Computed values

1. Ba3CaCo2O8 [P-3m1]: HSE06 (remark: not the ground state) highest spin moment of any atom 3.179 Bohr magnetons